DFT results

BaSrPt2Sb6 (Amm2)
functional: DFT (PBE)
remark: doubtful
N(E) within ~0.2 eV of E_F: 0.546 states/eV per atom

B19 MoIr (No. 51), (001)-oriented surface, 4.8 Å thin film
functional: vdW-DF-cx
vacuum work function: 5.05 eV

monoclinic Ge2BiSbTe2Se3 (No. 8)
functional: DFT (PBE)
Te–neighbour distance averaged over the 2 closest atoms: 2.930 Å
Se–neighbour distance averaged over the 2 closest atoms: 2.751 Å

monoclinic Al5PAs4 (No. 8)
functional: DFT (PBEsol)
enthalpy of formation: -0.46 eV atom⁻¹

CuO (P42/mmc), (101) surface, 5.1 Å film
functional: RPBE
N(E) within ~0.2 eV of E_F: 0.687 states/eV per atom

hexagonal CaFCl (No. 194), (11-20)-oriented surface, 5.9 Å thin film
functional: DFT (PBE)
electron affinity (EA): 1.88 eV

hcp lanthanum metal, (10-10)-oriented surface, 15.9 Å thin film
functional: revPBE+D3(BJ)
remark: doubtful: it includes the strain energy of another functional's geometry
surface energy σ: 1.13 J/m²

NaCl-type scandium monosulphide, (110)-oriented surface, 14.6 Å thin film
functional: DFT (PBE)
remark: doubtful: it includes the strain energy of another functional's geometry
surface energy σ: 0.95 J/m²

SiGe (R-3m), (11-20) surface, 3.9 Å film, hydrogen-capped
functional: DFT (PBEsol)
γ (relative to bulk and molecular H2): 0.245 J/m²

PdNiGeSi, (010) film, about 12 Å thick (on the ordered crystal's own axes), with Ta for the outermost Ge
functional: DFT (PBE)
mean nearest-neighbour distance: 2.397 Å
distance between the outermost atomic planes: 10.82 Å
distance from a substituted site to the nearest host atom in the film: 2.417 Å

rhombohedral CdZn4Se5 (No. 160), (11-20)-oriented surface, 6.1 Å thin film
functional: DFT-LDA
ionisation energy: 5.74 eV

CrGe2SeS2 (Immm)
functional: DFT (PBEsol)
N(E) within ~0.4 eV of E_F: 0.275 states/eV per atom
near-E_F spin polarization: 88.99 %
largest local magnetic moment (spin contribution): 3.510 μ_B